First-principles data

Crystal	Symmetry	System	Functional	Remark	Result
silanol-terminated SiO₂ (α-cristobalite, (101) face) with 4.9 single ≡Si–OH sites per nm²	-	C atom (in C16H41N4Nb; bonded to N and 3 C) of reacted Nb(NtBu)(NEt2)3 (turned into C16H41N4Nb (with H2 from the slab, on O)), adsorbate coverage of 0.61 per nm²	r2SCAN on r2SCAN+rVV10 geometries	other products may be lower	net Bader charge of the carbon atom in the ground state 0.42 e; Bader atomic charge q(C) in the core-hole final state, hole charge counted -0.67 e; Bader electrons gained by the adsorbate upon core-hole creation (overestimates the charge transfer) 0.10
Ir(111) with a quarter monolayer of O adsorbed at fcc hollows in a (2×2) pattern	-	C atom (bonded to H, C and N, and to O of the surface) of intact adsorbed pyrrole, adsorbate coverage of 0.98 per nm²	r2SCAN on r2SCAN+rVV10 geometries	a bond of the surface opens	net Bader charge of the carbon atom in the ground state 0.91 e; Bader atomic charge q(C) in the core-hole final state, hole charge counted -0.17 e; Bader electrons gained by the adsorbate upon core-hole creation (overestimates the charge transfer) 1.19
hydroxylated (-111) surface of monoclinic ZrO₂ with 4.5 bridging OH groups per nm²	-	C atom (in C3H7Cl2Si; bonded to 3 H and C) of reacted Si(nPr)Cl3 (split into C3H7Cl2Si (on O and Zr) and Cl (on Zr)), adsorbate coverage of 0.75 per nm²	r2SCAN on r2SCAN+rVV10 geometries	other products may be lower	net Bader charge of the carbon atom in the ground state 0.05 e; Bader atomic charge q(C) in the core-hole final state, hole charge counted -1.08 e; Bader electrons gained by the adsorbate upon core-hole creation (overestimates the charge transfer) 0.12
bare Mo(110)	-	C atom (in C2H6N; bonded to 3 H and N; one of 2 alike) of reacted Mo(NtBu)2(NMe2)2 (split into C10H24MoN3 (on Mo) and C2H6N (on Mo)), coverage 0.65 per nm²	r2SCAN on r2SCAN+rVV10 geometries	other products may be lower	net Bader charge of the carbon atom in the ground state 0.36 e; Bader atomic charge q(C) in the core-hole final state, hole charge counted -0.78 e; Bader electrons gained by the adsorbate upon core-hole creation (overestimates the charge transfer) 0.57
a-Al₂O₃ (7.2 F/nm²)	-	C atom (bonded to 3 H and Ga, and to Al of the surface) of intact adsorbed GaMe3, adsorbate coverage of 0.90 per nm²	r2SCAN on r2SCAN+rVV10 geometries	one small patch, and a learned potential made the glass; the surface is metastable, as it has a lower form; at best metastable, as a reacted form is lower; a bond of the surface opens	net Bader charge of the carbon atom in the ground state -0.76 e; Bader atomic charge q(C) in the core-hole final state, hole charge counted -1.41 e; Bader electrons gained by the adsorbate upon core-hole creation (overestimates the charge transfer) 0.14
H/Ru(0001) (1 ML, fcc hollow)	-	C atom (in C4H9O; bonded to 2 H and 2 C; one of 2 alike) of reacted butanal (turned into C4H9O (with H from the slab, on Ru)), adsorbate coverage of 0.99 per nm²	r2SCAN on r2SCAN+rVV10 geometries	other products may be lower	net Bader charge of the carbon atom in the ground state 0.09 e; initial-state C 1s CLS range over like atoms (max − min) 0.23 eV
gaseous trifluoromethane (CHF3)	-	C atom (bonded to H and 3 F), isolated molecular species	r2SCAN on r2SCAN+rVV10 geometries	-	net Bader charge of the carbon atom in the ground state 1.84 e; Bader atomic charge q(C) in the core-hole final state, hole charge counted 0.92 e
CSi	P6₃mc	one C atom replacing one Si atom at the (4,2)-type single Shockley SF on (0001), polytype 6H, Zhdanov numbers along the outward normal of the Si face, net charge 0	DFT-r2SCAN	-	Bader charge of C at the site nearest the fault plane 0.08 e; shortest interatomic distance from C at the site adjacent to the fault plane (closest site) 1.68 Å; carbon Bader net charge away from the fault (bulk-like site) 0.09 e; d_NN(C) far from the fault 1.676 Å; defect relaxation volume away from the fault, in the bulk-like region -9.7 Å3
Si(100)-(2×1) slab with one OH at the same end of every dimer in a row and one H at the opposite end	-	C atom (in a molecule with no bond to the surface; bonded to 2 O and C) of intact adsorbed acetic acid, adsorbate coverage of 0.85 per nm²	r2SCAN on r2SCAN+rVV10 geometries	at best metastable, as a reacted form is lower; less sure, as electrons probably drifted into a level that the hole pulls down; a charge-transfer final state, so the main line may lie higher	Bader atomic charge q(C) in the core-hole final state, hole charge counted 0.40 e; Bader electrons gained by the adsorbate upon core-hole creation (overestimates the charge transfer) 0.48
clean W(110)	-	C atom (in C3H7Si; bonded to 2 H and 2 C) of reacted Si(nPr)Cl3 (split into C3H7Si (on W) and 3 × Cl (on W)), adsorbate coverage of 0.88 per nm²	r2SCAN on r2SCAN+rVV10 geometries	other products may be lower; a charge-transfer final state, so the main line may lie higher	Bader atomic charge q(C) in the core-hole final state, hole charge counted -1.05 e; Bader electrons gained by the adsorbate upon core-hole creation (overestimates the charge transfer) 0.69
gaseous bis(dimethylamino)dimethylsilane (SiMe2(NMe2)2)	-	C atom (bonded to 3 H and Si; one of 2 alike), isolated molecular species	r2SCAN on r2SCAN+rVV10 geometries	-	net Bader charge of the carbon atom in the ground state -0.73 e; Bader atomic charge q(C) in the core-hole final state, hole charge counted -1.38 e
bare monoclinic-phase HfO₂ (-111) substrate	-	C atom (in C2H6N; bonded to 3 H and N; C-N 1.45 Å) of reacted SiMe2(NMe2)2 (split into C4H12NSi (on Hf and O) and C2H6N (on Hf)), adsorbate coverage of 0.76 per nm²	r2SCAN on r2SCAN+rVV10 geometries	other products may be lower	net Bader charge of the carbon atom in the ground state 0.41 e; Bader atomic charge q(C) in the core-hole final state, hole charge counted -0.76 e; Bader electrons gained by the adsorbate upon core-hole creation (overestimates the charge transfer) 0.19